Calculated properties

HfRh₄In₃ [I4/mmm] / r²SCAN / electron occupation of the 5d subshell per hafnium atom: 2.8 / occupied Hf 5d band center relative to the Fermi level: -3.25 eV / electron occupation of the 4d subshell per rhodium atom: 8.4 / occupied Rh 4d band center relative to the Fermi level: -2.65 eV / electron occupation of the 5s subshell per indium atom: 1.0 / occupied In 5s band center relative to the Fermi level: -6.92 eV